{"compound": "pseudobrookite-type TiSc2O5", "method": "HSE06", "lattice thermal conductivity along a at 300 K by the Boltzmann equation in HSE06 [W/(m K)]": 9.38, "lattice thermal conductivity along b at 300 K by the Boltzmann equation in HSE06 [W/(m K)]": 8.29, "lattice thermal conductivity along c at 300 K by the Boltzmann equation in HSE06 [W/(m K)]": 9.43, "free path beyond which half of the heat is carried at 300 K by the Boltzmann equation in HSE06 [nm]": 36.1, "mean lattice thermal conductivity with one isotope of each element at 300 K by the Boltzmann equation in HSE06 [W/(m K)]": 9.04, "share of the heat-carrying phonons' scattering that is by four-phonon collisions at 300 K by the Boltzmann equation in HSE06 [%]": 9.0}
{"compound": "CuTaO3", "space_group": "C2/m", "method": "Boltzmann equation in the hybrid HSE06", "share of the lattice thermal conductivity that is tunnelling between modes at 300 K by the Boltzmann equation in HSE06 [%]": 7.01, "ratio of the best direction's lattice thermal conductivity to the worst's at 300 K by the Boltzmann equation in HSE06": 2.73, "lattice thermal conductivity in its worst direction at 300 K by the Boltzmann equation in HSE06 [W/(m K)]": 2.53, "mean width of the phonons, as a share of their frequency, at 300 K by the Boltzmann equation in HSE06 [%]": 2.33, "mean lattice thermal conductivity at 300 K by the Boltzmann equation in HSE06 [W/(m K)]": 4.33, "mean lattice thermal conductivity in HSE06 at 300 K in grains of 20 nm [W/(m K)]": 1.62}